{"compound": "In3AsS2", "space_group": "Immm, no. 71", "method": "r²SCAN", "formation energy [eV per atom]": -0.49}
{"compound": "hexagonal Sc3In", "method": "r²SCAN+rVV10", "formation energy [eV per atom]": -0.39}
{"compound": "strontium platinum antimonide (SrPtSb2)", "space_group": "Cmcm, no. 63", "method": "r²SCAN+rVV10", "formation energy [eV per atom]": -0.84}
{"compound": "MgAl2SiN4", "space_group": "I-42m, no. 121", "method": "rev-vdW-DF2", "formation energy [eV per atom]": -1.40}
{"compound": "scandium nickel nitride (Sc6Ni2N)", "space_group": "P2_1/c, no. 14", "method": "r²SCAN", "formation energy [eV per atom]": -0.69}
{"compound": "mercury zinc sulfide (HgZn2S3)", "space_group": "Cc, no. 9", "method": "r²SCAN", "formation energy [eV per atom]": -0.71}
{"compound": "vacancy-ordered double perovskite cesium hexaiodotitanate", "method": "r²SCAN+rVV10", "formation energy [eV per atom]": -1.33}
{"compound": "CaPdIn intermetallic", "space_group": "Pnma, no. 62", "method": "r²SCAN", "formation energy [eV per atom]": -0.77}
{"compound": "radium zinc oxide (RaZn2O3)", "space_group": "Immm, no. 71", "method": "HSE", "formation energy [eV per atom]": -1.79}
{"compound": "titanium niobium carbide (Ti2Nb2C3)", "space_group": "R-3m, no. 166", "method": "r²SCAN", "formation energy [eV per atom]": -0.83}
{"compound": "GdTiSbO6", "space_group": "P312", "method": "r²SCAN+U", "formation energy [eV per atom]": -2.87}
{"compound": "strontium praseodymium indium selenide (Sr2PrInSe5)", "space_group": "Cmc2_1, no. 36", "method": "r²SCAN+rVV10", "formation energy [eV per atom]": -1.86}
{"compound": "thortveitite-type scandium digermanate", "method": "r²SCAN", "formation energy [eV per atom]": -2.76}
{"compound": "Cu2CdSiSe4", "space_group": "I-42m, no. 121", "method": "r²SCANh", "formation energy [eV per atom]": -0.53}
{"compound": "gallium aluminum telluride (GaAl2Te3)", "space_group": "C2/m, no. 12", "method": "HSE", "formation energy [eV per atom]": -0.50}
{"compound": "LaTl2In intermetallic", "space_group": "P4/mmm, no. 123", "method": "r²SCAN", "formation energy [eV per atom]": -0.47}